A W-for-Ti substitution (site 2 of 3) in Ti5Pd (space group Cmmm) (substitution level 1/20) was studied in r2SCAN+SOC (remark: doubtful: it includes the strain energy of another functional's geometry), where its energy of substitution equals 0.30 eV.
Within r2SCAN, an As-for-S substitution in BaIn2S2Se2 (space group Cccm) (substitution level 1/8) is found to have an energy of substitution of 2.31 eV.
N substituting for B in α-MoB2 (space group P6/mmm) (1 in 16) was studied in PET-MAD-S 1.6 (machine-learned potential), where its energy of substitution equals 1.67 eV.
F substituting for O (site 6 of 7) in K3Na3Nb8P5O35 (space group R32) (1 in 35) was studied in LDA (remark: doubtful: it includes the strain energy of another functional's geometry), where its energy of substitution equals 0.95 eV.
Within LDA, an Ir-for-Fe substitution (site 1 of 2) in 6H-BaFeO3 (substitution level 1/6) (remark: doubtful: it includes the strain energy of another functional's geometry) is found to have an energy of substitution of 3.48 eV.
A S-for-C substitution (site 2 of 3) in Zr8C5N3 (space group R-3m) (substitution level 1/10) was studied in r2SCAN+SOC, where its energy of substitution equals -0.04 eV.
Within r2SCAN, a B-for-N substitution (site 1 of 3) in Nb3WCN3 (space group P3m1) (substitution level 1/12) is found to have an energy of substitution of 3.34 eV.
Within PBEsol, an Au-for-Ir substitution in RuIr2Si2 (space group P-3m1) (substitution level 1/12) is found to have an energy of substitution of 0.68 eV.
A Pd-for-Rh substitution (site 2 of 2) in La8Rh5Ag (space group I-4) (substitution level 1/10) was studied in r2SCAN, where its energy of substitution equals 0.06 eV.
Within r2SCAN, a Zn-for-Fe substitution (next to 2 Fe and 10 Mn) in Mn13Fe3 (space group Amm2) (substitution level 1/6) (remark: doubtful: two programs disagree under PBEsol) is found to have an energy of substitution of 3.41 eV.
Within vdW-DF3-opt1, a Ga-for-Pt substitution in Y4PtAl3 (space group Pmm2) (substitution level 1/4) is found to have an energy of substitution of 1.27 eV.
Within SevenNet-0 (machine-learned potential), Cu substituting for Fe (8-fold site) in Fe6SnSi (space group P4/mmm) (1 in 24) (remark: doubtful: it relaxed to a cell whose proportions differ from the given one's by over 8%) is found to have an energy of substitution of 0.80 eV.
A Sn-for-Al substitution in Fe4AlSi3 (space group P4/mmm) (substitution level 1/4) was studied in PBEsol, where its energy of substitution equals 2.59 eV.
An Au-for-Co substitution in Ru6CoAg (space group P4/mmm) (substitution level 1/4) was studied in PBEsol, where its energy of substitution equals 1.21 eV.
A Sc-for-Ca substitution in BaCaTe4 (space group P4/nbm) (substitution level 1/8) was studied in r2SCAN+rVV10, where its energy of substitution equals 1.23 eV.
An Y-for-La substitution in LaScC (space group Pmmn) (substitution level 1/12) was studied in SevenNet-l3i5 (machine-learned potential) (remark: doubtful: it relaxed to a cell whose proportions differ from the given one's by over 8%), where its energy of substitution equals 0.01 eV.